Simulation summary

At the ωB97M-V/SMD//B3LYP-D4 with no outer waters level, the aqueous [Hf(C4H3O5)(OH)(H2O)3] complex (distorted capped octahedral, singlet, ligand bound by 1 alcohol O and 2 carboxyl O; ligand, in any protonation state: L-malate) shows a Wiberg bond order from Hf to the ligand's alcohol O of 0.73, a lowest Wiberg bond order from Hf to the ligand's carboxyl O of 0.42, a highest Wiberg bond order from Hf to the ligand's carboxyl O of 0.54, a Wiberg bond order from Hf to hydroxide of 0.79, a lowest Wiberg bond order from Hf to water of 0.34 and a highest Wiberg bond order from Hf to water of 0.36.
According to ωB97M-V//r2SCAN+rVV10, SiH2Cl2 on clean diamond(100) with an (2×1) reconstruction of unbuckled dimers (coverage 0.99 per nm², reacted: split into SiHCl2 (on C) and H (on C), 1 Si-H bond opened) (remark: the same calculation in r2SCAN+rVV10 missed its lab check; other products may be lower) has a reactive adsorption energy from the gas (negative if exothermic) of -4.30 eV.